Calculated properties

rev-vdW-DF2 run on Mo(acac)3 adsorbed on Mo(110) precovered with 6.8 NH per nm², 1.75 nm² cell, acac: acetylacetonate (remark: this method missed its lab check on clean surfaces) finished: adsorption energy E_ads (negative = bound) = -4.25 eV, change in E_ads with respect to the pristine surface (positive = less strongly bound) = 2.58 eV
r2SCAN+rVV10//rev-vdW-DF2 run on atomic I adsorbed on Co/Si-terminated CoSi(100) precovered with 0.6 iPr-dad per nm², 1.56 nm² cell, iPr-dad: 1,4-diisopropyl-1,4-diazabutadiene (remark: the same calculation in rev-vdW-DF2 missed its lab check on clean surfaces; the energy of spin polarization is rev-vdW-DF2's; the slab's lower magnetic state isn't used) finished: adsorption energy E_ads (negative = bound) = -2.97 eV
ωB97M-V//r2SCAN+rVV10 run on ZrCl4 adsorption on the pristine 2×1 diamond(100) surface with symmetric dimers, molecularly adsorbed at 0.99 per nm² (remark: the same calculation in r2SCAN+rVV10 missed its lab check; partly dissociated, with a bond stretched by over 18%) finished: adsorption energy (negative if bound) = -1.89 eV
rev-vdW-DF2 run on Ti(N(CH3)2)2Cl2 adsorbed on Al-terminated γ-TiAl(110) precovered with 6.6 H per nm², 1.37 nm² cell (remark: this method missed its lab check on clean surfaces; the layer rearranges into a lower form than its reference) finished: adsorption energy E_ads (negative = bound) = -2.60 eV, change in E_ads with respect to the pristine surface (positive = less strongly bound) = -0.28 eV
HSE06-D3//r2SCAN+rVV10 run on SiMe3(NMe2) adsorbed on β-Si3N4(0001) with 6.0 Cl and 6.0 NH per nm², coverage 0.67 per nm², intact (remark: not checked against measurements) finished: adsorption energy (negative if bound) = -0.48 eV
optB88-vdW//rev-vdW-DF2 run on CH3 adsorbed on Ru/Si-terminated CsCl-type RuSi(110) precovered with 8.2 CH3 per nm², 0.97 nm² surface supercell (remark: the same calculation in rev-vdW-DF2 missed its lab check on clean surfaces; the surface itself rearranges; the layer rearranges into a higher form than its reference, and a lower one may exist) finished: adsorption energy E_ads (negative = bound) = -0.94 eV, change in E_ads with respect to the pristine surface (positive = less strongly bound) = 0.86 eV
r2SCAN+rVV10//rev-vdW-DF2 run on H2O adsorbed on Hf/N-terminated HfN(100) (remark: the same calculation in rev-vdW-DF2 missed its lab check) finished: adsorption energy E_ads (negative = bound) = -0.90 eV
ωB97M-V//r2SCAN+rVV10 run on CO2 adsorbed on Si(100)-(2×1), with one F on each dimer atom, coverage 0.85 per nm², intact (remark: not checked against measurements; at best metastable, as a reacted form is lower in r2SCAN+rVV10) finished: adsorption energy (negative if bound) = -0.42 eV
optB88-vdW//rev-vdW-DF2 run on TaF4 adsorbed on Al-terminated Al3Ta(110) precovered with 2.9 I per nm², 1.4 nm² cell (remark: the same calculation in rev-vdW-DF2 missed its lab check on clean surfaces) finished: adsorption energy E_ads (negative = bound) = -3.21 eV, change in E_ads with respect to the pristine surface (positive = less strongly bound) = -0.06 eV
RPBE-D3//r2SCAN+rVV10 run on pyridine adsorbed on bare α-Al2O3(1-102), coverage 0.82 per nm², intact finished: adsorption energy (negative if bound) = -1.60 eV
r2SCAN+rVV10 run on SiMe2(NMe2)2 adsorbed on fluorinated rutile TiO2(110), with 5.2 terminal F and 5.2 bridging F per nm², molecularly adsorbed at 0.87 per nm² (remark: not checked against measurements; the gap nearly closes, so it's sensitive to the cell and method; depends on the slab's thickness; the surface is metastable, as it has a lower form) finished: adsorption energy (negative if bound) = -1.27 eV
RPBE//rev-vdW-DF2 run on RhH(CO)4 adsorbed on CO-precovered Rh(111) with 6.0 CO per nm², 1.01 nm² surface supercell (remark: the same calculation in rev-vdW-DF2 missed its lab check on clean surfaces; a ligand is bound by another atom than usual; an adsorbed state may be short-lived; it may split as it lands) finished: adsorption energy E_ads (negative = bound) = -1.05 eV
optB88-vdW//rev-vdW-DF2 run on NH3 adsorbed on Al-terminated NiAl(100) (remark: the same calculation in rev-vdW-DF2 missed its lab check) finished: adsorption energy E_ads (negative = bound) = -1.30 eV
r2SCAN+rVV10 run on HCOOH adsorbed on hydroxylated wurtzite ZnO(0001), with 5.6 bridging OH per nm², coverage 0.92 per nm², intact (remark: not checked against measurements; the slab has an unscreened polarization field; at best metastable, as a reacted form is lower in r2SCAN+rVV10; a bond of the surface opens) finished: adsorption energy (negative if bound) = -1.48 eV
RPBE//rev-vdW-DF2 run on atomic I on Si-terminated tetragonal WSi2(112) with 5.6 I per nm² preadsorbed, 1.24 nm² surface supercell (remark: the same calculation in rev-vdW-DF2 missed its lab check on clean surfaces; the surface itself rearranges; the layer rearranges into a higher form than its reference, and a lower one may exist; the layer has a lower arrangement that the search missed; may include a further rebuilding of the surface) finished: adsorption energy E_ads (negative = bound) = -0.57 eV, change in E_ads with respect to the pristine surface (positive = less strongly bound) = 1.78 eV
r2SCAN+rVV10 run on SrO-terminated tetragonal SrTiO3(001), hydroxylated with 3.3 two-Sr-bridging OH and 3.3 lattice OH per nm², with CH4 adsorbed, molecularly adsorbed at 0.83 per nm² (remark: not checked against measurements; the real surface's reconstruction is left out; the surface is metastable, as it has a lower form) finished: adsorption energy (negative if bound) = -0.25 eV
RPBE//rev-vdW-DF2 run on MoBr4 adsorbed on silicon-terminated Mo3Si(110) after deposition of 17.7 at./nm² of silicon, 1.35 nm² surface supercell (remark: the same calculation in rev-vdW-DF2 missed its lab check on clean surfaces; the surface itself rearranges; the search may have missed a lower arrangement of the layer) finished: adsorption energy E_ads (negative = bound) = -1.01 eV
rev-vdW-DF2 run on NbI5 adsorbed on Si-terminated NbSi2(10-12) precovered with 13.7 Si per nm², 1.53 nm² cell (remark: this method missed its lab check on clean surfaces; the surface itself rearranges; the layer has a lower arrangement that the search missed) finished: adsorption energy E_ads (negative = bound) = -2.71 eV
RPBE//rev-vdW-DF2 run on Co(CO)3(NO) adsorbed on Al/Co-terminated CoAl(110) precovered with 4.4 CH3 per nm², 0.91 nm² cell (remark: the same calculation in rev-vdW-DF2 missed its lab check on clean surfaces; the layer rearranges into a higher form than its reference, and a lower one may exist) finished: adsorption energy E_ads (negative = bound) = -0.42 eV
RPBE//rev-vdW-DF2 run on CpH adsorbed on Ni-terminated δ-Ni2Si(100) (axes b < a < c) precovered with 15.3 Si per nm², 1.05 nm² surface supercell (remark: the same calculation in rev-vdW-DF2 missed its lab check on clean surfaces) finished: adsorption energy E_ads (negative = bound) = -0.34 eV, change in E_ads with respect to the pristine surface (positive = less strongly bound) = 0.65 eV
optB88-vdW//rev-vdW-DF2 run on CH3CH(CH3)OH adsorbed on Ru(0001) precovered with 1,5-cyclooctadiene at 1.3 molecules per nm², 1.59 nm² cell, cod: 1,5-cyclooctadiene (remark: the same calculation in rev-vdW-DF2 missed its lab check on clean surfaces) finished: adsorption energy E_ads (negative = bound) = -0.80 eV
r2SCAN+rVV10//rev-vdW-DF2 run on SiH3CH3 on NiSi(111) with mixed Ni/Si termination and a Me-amd precoverage of 1.9 per nm², 1.54 nm² cell, Me-amd: N,N'-dimethylacetamidinate (remark: the same calculation in rev-vdW-DF2 missed its lab check on clean surfaces) finished: adsorption energy E_ads (negative = bound) = -0.38 eV
HSE06-D3//r2SCAN+rVV10 run on InMe3 adsorbed on α-cristobalite SiO2(101) with 4.9 Si-H per nm², molecularly adsorbed at 0.61 per nm² (remark: not checked against measurements) finished: adsorption energy (negative if bound) = -0.62 eV
r2SCAN+rVV10 run on HNMe2 adsorbed on 4H-SiC(000-1), with one H on each top C atom, molecularly adsorbed at 1.02 per nm² (remark: not checked against measurements) finished: adsorption energy (negative if bound) = -0.31 eV